Calculated properties

| crystal | system | theory | remark | result |
|---|---|---|---|---|
| SiH4* dissociation to SiH3* + H* on I/Mo(110) with 6.2 I atoms/nm² | 1.12 nm² of surface per periodic cell | optB88-vdW//rev-vdW-DF2 | the same calculation in rev-vdW-DF2 missed its lab check on clean surfaces' barriers; the layer rearranges into a higher form than its reference, and a lower one may exist; it may split as it lands; the saddle is mainly another motion than the bond's breaking | reaction barrier measured from the adsorbed reactant 0.06 eV |
| the reaction Rh(CH3)(CO)2* → Rh(CO)2* + CH3* on Rh(100) | - | RPBE//rev-vdW-DF2 | - | reaction barrier measured from the adsorbed reactant 0.05 eV |
| reaction H2* → 2 H* on Ir(211) precovered with 2.2 hfac per nm² | 1.82 nm² cell, hfac: hexafluoroacetylacetonate | optB88-vdW//rev-vdW-DF2 | the same calculation in rev-vdW-DF2 missed its lab check on clean surfaces' barriers; it may split as it lands; the saddle is mainly another motion than the bond's breaking | reaction barrier measured from the adsorbed reactant 0.07 eV |
| the reaction Ru(Me-amd)2(CO)2* → Ru(CH3NC(CH3)NCH2)(Me-amd)(CO)2* + H* on Ru(10-15) precovered with 5.9 CO per nm² | 1.69 nm² cell, Me-amd: N,N'-dimethylacetamidinate | rev-vdW-DF2 | this method missed its lab check on clean surfaces' barriers | reaction barrier measured from the adsorbed reactant 0.82 eV |
| the reaction Al(CH3)Cl* → Al(CH3)* + Cl* on Al-terminated NiAl(100) | - | optB88-vdW//rev-vdW-DF2 | the same calculation in rev-vdW-DF2 missed its lab check | reaction barrier measured from the adsorbed reactant 0.09 eV |
| the reaction Al(CH3)* → Al* + CH3* on Al/Ru-terminated RuAl(110) | - | RPBE//rev-vdW-DF2 | - | reaction barrier measured from the adsorbed reactant 1.21 eV |
| reaction Al(CH3CH(CH2)CH3)2(Cp)* → Al(CH3CH(CH2)CH3)(Cp)* + CH3CH(CH2)CH3* on Al/Cu-terminated θ-CuAl2(101) | - | optB88-vdW//rev-vdW-DF2 | the same calculation in rev-vdW-DF2 missed its lab check | reaction barrier measured from the adsorbed reactant 0.45 eV; E_TS relative to the gas-phase reactant -1.13 eV |
| reaction Ti(C6H6)* → Ti(cyclo[CCHCHCHCHCH])* + H* on Si/Ti-terminated C54-TiSi2(131) (axes a < b < c) | - | optB88-vdW//rev-vdW-DF2 | the same calculation in rev-vdW-DF2 missed its lab check | reaction barrier measured from the adsorbed reactant 1.00 eV |
| the reaction ScCl3* → ScCl2* + Cl* on Al/Sc-terminated Al3Sc(111) precovered with 5.2 C2H5 per nm² | 1.16 nm² cell | RPBE//rev-vdW-DF2 | the saddle has no imaginary mode on a rigid slab; the layer rearranges into a higher form than its reference, and a lower one may exist; getting through the layer probably has a higher barrier | reaction barrier measured from the adsorbed reactant 1.33 eV; E_TS relative to the gas-phase reactant 1.19 eV |
| Al(CH3CH(CH2)CH3)2Cl* decomposition to Al(CH3CH(CH2)CH3)2* + Cl* on the Al termination of Ni2Al3(10-11) | - | optB88-vdW//rev-vdW-DF2 | the same calculation in rev-vdW-DF2 missed its lab check | reaction barrier measured from the adsorbed reactant 0.33 eV; E_TS relative to the gas-phase reactant -1.79 eV |
| reaction Ni(CH2CHCH2)(Cp)* → Ni(Cp)* + CH2CHCH2* on Ni/Si-terminated NiSi(010) (axes b < a < c) | - | optB88-vdW//rev-vdW-DF2 | the same calculation in rev-vdW-DF2 missed its lab check | reaction barrier measured from the adsorbed reactant 0.02 eV; E_TS relative to the gas-phase reactant -2.55 eV |
| the reaction MoO2Cl2* → MoOCl2* + O* on Si-terminated tetragonal MoSi2(112) precovered with 5.6 I per nm² | 1.24 nm² cell | optB88-vdW//rev-vdW-DF2 | the same calculation in rev-vdW-DF2 missed its lab check on clean surfaces' barriers; the surface itself rearranges; the layer rearranges into a higher form than its reference, and a lower one may exist; the search may have missed a lower arrangement of the layer | reaction barrier measured from the adsorbed reactant 0.54 eV; E_TS relative to the gas-phase reactant -1.12 eV; change in apparent activation energy relative to the clean surface, both measured from the gas phase 1.44 eV |